First-principles data

Formula	System	Theory	Scissile V–Cl bond distance [Å]	V-Cl Mayer bond order (bond broken by the reaction)	r_Si–Cl (bond formed during the reaction) [Å]	Mayer bond order (MBO) of the Si–Cl bond created during the reaction
product complex for the gas-phase abstraction reaction VCl<sub>4</sub> + SiCl<sub>3</sub> → VCl<sub>3</sub> + SiCl<sub>4</sub>	on the triplet surface	ωB97X-D3(BJ)	2.46	0.42	2.09	0.99